Calculated properties

| crystal | symmetry | system | functional | remark | result | experiment |
|---|---|---|---|---|---|---|
| MgS | P63mc, hexagonal | neutral Mg vacancy (site 2 of 4), simulation box of 48 atoms | DFT-PBEsol | - | net magnetic moment of the simulation cell (spin only) 2 μB; highest spin moment of any atom 0.320 μB | - |
| ordered InP0.5Sb0.5 | R3m, rhombohedral | - | DFT-PBE | - | formation energy from the elements -0.12 eV/atom | - |
| TeSe | P2, monoclinic | - | r2SCAN+D3(BJ) | - | calculated density 5.531 g/cm^3; avg. NN distance r_NN 2.542 Å; average distance from Te to its 2 nearest neighbors 2.665 Å; average distance from Se to its 2 nearest neighbors 2.546 Å | - |
| ordered NiSi0.5Ge0.5 | Pmc21, orthorhombic | - | DFT-PBEsol | - | unit cell dimension a 3.368 Å; b 5.660 Å; unit-cell edge length c 5.231 Å; calculated density 7.264 g/cm^3; avg. NN distance r_NN 2.292 Å; minimum distance between any two atoms 2.268 Å | - |
| SnHfTi2O8 | P3m1, trigonal | - | DFT-PBE | doubtful: the cell and its end members may not have kept one structure | ΔH_mix relative to SnHf3O8 (P3m1) and SnTi3O8 (P3m1) 0.980 meV atom⁻¹ | - |
| TiIrSi2 | Pmn21, orthorhombic | - | PET-OMat-S (machine-learned potential) | - | B_0 174 GPa | - |
| ordered Ta0.5Nb0.5P | P-6m2, hexagonal | - | DFT-PBE | - | formation energy from the elements -1.00 eV/atom | - |
| CuAs2 | Pnnm | (100) surface, 9.5 Å film | DFT-PBE | - | surface formation energy 0.74 J/m2 | - |
| HfO2 | P42/nmc | (100) surface, 8.9 Å film | PBE0@PBE | - | theoretical band gap 5.64 eV | bulk HfO2 (monoclinic, P21/c): band gap 5.7 eV |
| Mg4SnSiO8 | F-43m | neutral Sn-on-Mg antisite, 28-atom cell, from the pure elements | revTPSS | doubtful: it includes the strain energy of another functional's geometry | defect formation enthalpy ΔH_f 5.48 eV | - |
| (001)-oriented SnOS surface | P213, cubic | 5.7 Å thick film | DFT-PBE | - | electron affinity 5.41 eV | - |
| PtNiGa2 | P4/mmm, tetragonal | - | revPBE | - | density of electronic states g(E) within roughly 0.2 eV on either side of the Fermi level 0.455 states/eV per atom; Fermi velocity averaged over the Fermi surface 6.490 10⁵ m/s | - |